Formula & Theory & Spin-splitting energy E(S = 1) − E(S = 0) [kJ mol⁻¹] \\
\hline
gaseous RhCl3(CO)2 & ωB97M-V//ωB97X-D3(BJ) & 40.0 \\